{"formula": "cubic TiCuPtAl", "sg": "F-43m, #216", "xc": "LDA", "calculated band gap [eV]": 0.00}
{"formula": "2H graphite (C)", "case": "[1-100] axis strained by +2%, remaining dimensions unchanged", "xc": "r2SCAN+rVV10", "calculated band gap [eV]": 0.00, "observed": "unstrained C (graphite, P63/mmc): band gap = 0.0 eV (0 K)"}
{"formula": "ZrAuIn", "sg": "F-43m", "case": "on the lattice of TiAuIn", "xc": "evGW@r2SCAN", "calculated band gap [eV]": 0.71}
{"formula": "tetragonal ordered Al0.5Ga0.5Te", "sg": "P4/mmm, #123", "xc": "HISS", "calculated band gap [eV]": 0.00}
{"formula": "rhombohedral ordered ScSi1.5Ge0.5", "sg": "R-3m, #166", "case": "lattice parameters set to Sc2Al3Ge values", "xc": "HISS", "calculated band gap [eV]": 0.00}
{"formula": "tetragonal BaZn3Ga", "sg": "I4mm, #107", "xc": "OFR2", "calculated band gap [eV]": 0.00}
{"formula": "trigonal Li3ScAs2", "sg": "P-3m1, #164", "xc": "PBEsol+U", "calculated band gap [eV]": 0.00}
{"formula": "famatinite (Cu3SbS4)", "case": "biaxially strained by +1.6% in the (100) plane", "xc": "WC", "calculated band gap [eV]": 0.00, "observed": "unstrained Cu3SbS4 (famatinite, I-42m): band gap = 0.74 eV (298 K)"}
{"formula": "orthorhombic Ga2NSb", "sg": "Pmc21, #26", "case": "uniaxial strain ∥ [100]: +2.4%", "xc": "HISS", "calculated band gap [eV]": 0.00}
{"formula": "zincblende MgTe", "xc": "HSE06", "calculated band gap [eV]": 3.28, "observed": "band gap = 3.4 eV (zincblende, direct, low temperature)"}
{"formula": "orthorhombic WTiSiGe", "sg": "Pmm2, #25", "xc": "HSE06", "calculated band gap [eV]": 0.00}
{"formula": "orthorhombic Fr2PdPtH4", "sg": "Amm2, #38", "xc": "HISS", "calculated band gap [eV]": 1.70}